First-principles data

| Compound | System | Method | Remark | ΔE(free molecule + empty glass → pre-reaction complex) [eV] |
|---|---|---|---|---|
| porous OSG (SiCOH) with CH3/Si = 2/3 (Si27C18O45H54 cell) | reaction Si-CH3 + H2O → Si-OH + CH4 of one molecule with one Si-CH3 bond, scission of a representative 1.84 Å bond, with 3 O and 1 C around the attacked silicon and 3 H and 1 Si around the leaving carbon, whose other bonds lie 110°, 111° and 111° from it | PBE0-D3(BJ) on r2SCAN+rVV10 geometries | not checked against measurements; the glass is a bond-switching model | -0.43 |
| amorphous SiCN:H dielectric whose H atomic fraction is 39% (represented by Si36N22C28H54) | reaction Si-CH3 + NH3 → Si-NH2 + CH4 of one molecule with one Si-CH3 bond, one bond chosen for a low TS, 1.86 Å long, coordination 2 N + 2 C at the attacked Si and 3 H + 1 Si at the leaving C, angles to the bond at that C 110°, 111°, 112° | r2SCAN+rVV10 | not checked against measurements; the glass is a bond-switching model | -0.38 |